Computed values

Ge(100)-(2×1):Cl (one Cl on each dimer atom) with 6.3 Cl per nm² replaced by F, in-plane supercell area: 1.28 nm2
functional: r2SCAN+rVV10
remark: this method missed its lab check on level shifts
modification-induced vacuum level shift, measured against the potential deep inside the slab: 0.82 eV

fluorinated monoclinic ZrO2(001), with 7.5 bridging F per nm², after replacing 1.9 O per nm² by 2 F each, in-plane supercell area: 1.07 nm2
functional: rev-vdW-DF2//r2SCAN+rVV10
remark: a rebuilt layer, which a real surface needn't reach
modification-induced vacuum level shift, measured against the potential deep inside the slab: 0.60 eV